At the r2SCAN level, intermetallic PdNi4 (100) in C2/m (10.8 Å thick layer) shows a density of electronic states g(E) within roughly 0.2 eV on either side of the Fermi level of 1.034 states/eV per atom, a spin polarization around the Fermi energy of -72.69 % and a largest local spin magnetic moment μ_spin of 0.887 Bohr magnetons. At the PBE level, copper(II) aluminate in Fd-3m (remark: doubtful) shows a density of electronic states g(E) within roughly 0.4 eV on either side of the Fermi level of 0.451 states/eV per atom and a spin polarization around the Fermi energy of -79.25 %. At the PBE+D2 level, wurtzite lithium iodide (10-10) (7.9 Å thick layer) (remark: doubtful: it includes the strain energy of another functional's geometry) shows a specific surface energy of 0.23 J/m^2. According to PBEsol, bismuth indate (100) in Pnma (9.1 Å thick layer) has a calculated minimum direct band gap of 1.655 eV. According to MACE-MPA-0 (machine-learned potential), lanthanum yttrium tantalum oxide (LaYTa2O8) in C2 has a bulk modulus K of 138 GPa. According to LDA, zirconium ruthenium silicide (ZrRuSi) in P-62m (remark: doubtful) has a density of electronic states g(E) within roughly 0.4 eV on either side of the Fermi level of 0.476 states/eV per atom. According to PBE, sodium thallide (110) in Pm-3m (13.6 Å thick layer) has a work function Φ of 3.03 eV. At the HSE06@PBE level, a sheet of 2H-WTe2 in P63/mmc (2 layers) shows an ionisation energy of 4.77 eV. At the PET-MAD-S 1.6 (machine-learned potential) level, neutral carbon on the germanium site (site 3 of 7) in Ge7C in P3m1 (supercell of 32 atoms, under carbon-rich conditions) shows a defect formation enthalpy ΔH_f of 2.34 eV. At the LDA level, zinc-site gallium in CdZnSeTe in R3m (substitution level 1/7) (remark: doubtful: the moment doesn't fit the electron count, so bands are partly filled on this k-mesh) shows a calculated largest gap near E_F of 0.637 eV and a calculated E_LUMO − E_HOMO of 0.000 eV. According to PBEsol, titanium monoarsenide (11-20) in P63/mmc (5.4 Å thick layer) has a density of electronic states g(E) within roughly 0.4 eV on either side of the Fermi level of 0.731 states/eV per atom. According to PBEsol, Ti6CN5 (100) in C2/m (4.5 Å thick layer) has a density of electronic states g(E) within roughly 0.2 eV on either side of the Fermi level of 0.392 states/eV per atom. According to PBEsol, the (010) surface of MnP-type PdSi in Pnma (5.2 Å film) has a density of electronic states g(E) within roughly 0.2 eV on either side of the Fermi level of 0.397 states/eV per atom. According to r2SCAN, magnesium-site indium (site 1 of 2) in ordered Mg0.8Cd0.2Ag in P4/mmm (12.5% In-doped) has a lattice parameter along the a axis of 3.326 Å, a cell length c of 16.51 Å, an average bond length at the dopant site (8 nearest neighbors) of 2.898 Å and a ΔV/V (per-atom volumes) of 0.991 %. At the PBEsol level, ordered Ga0.25Al0.75As in C2/m (at a (11-20) biaxial strain of -1.2%) shows a lattice parameter along the a axis of 6.411 Å, a length of lattice vector b of 3.780 Å and a cell length c of 11.95 Å. According to PBEsol, In5Ga2AlP8 in Pm has an average distance from Ga to its 4 nearest neighbors of 2.401 Å. At the PBE level, the (100) face of vanadium tungsten nitride (VWN2) in Imm2 (7.1 Å thick layer) shows a density of electronic states g(E) within roughly 0.2 eV on either side of the Fermi level of 0.543 states/eV per atom. According to PBE, sodium-site strontium in sodium chromium oxide in C2/m (substitution level 1/8) has a lattice parameter along the a axis of 5.200 Å, a length of lattice vector b of 3.063 Å, a cell length c of 5.695 Å, an average bond length at the dopant site (6 nearest neighbors) of 2.430 Å and a ΔV/V (per-atom volumes) of 3.524 %. According to PET-OMat-S+D3(BJ) (machine-learned potential), PbMg2I3Br3 in Pm has a polycrystalline shear modulus in the Voigt-Reuss-Hill approximation of 8.16 GPa, a Young's modulus E in the Hill approximation of 21.10 GPa, a max. Γ phonon freq. (computed cell) of 290.8 cm⁻¹, a mixing energy relative to PbMg2I6 and PbMg2Br6 in the R3m structure of 7.314 meV atom⁻¹ and a Poisson's ratio ν_H in the Hill approximation of 0.293. According to PBE, titanium-site tungsten in intermetallic TiTaRe2 in Fm-3m (substitution level 1/8) has an energy of substitution of 0.54 eV. According to PBE, strontium-site barium in strontium indium phosphide (SrIn2P2) in P63/mmc (substitution level 1/6) has an energy of substitution of 0.18 eV. At the PBE level, a neutral vacant oxygen site in hexagonal GdH3O3 (28-atom supercell) shows a mean outward displacement of first-shell atoms from the defect site of -1.007 Å and a maximum host-atom displacement of 1.007 Å. At the HSE06@PBE level, arsenic-site antimony in Au3AsS3 in R3c (substitution level 1/4) shows a calculated largest gap near E_F of 1.859 eV and a calculated E_LUMO − E_HOMO of 1.859 eV. At the rVV10 level, a nanosheet of ordered Sn0.5Ge0.5Se in Pmc21 (number of layers: 5) (remark: doubtful) shows a work function Φ of 4.98 eV.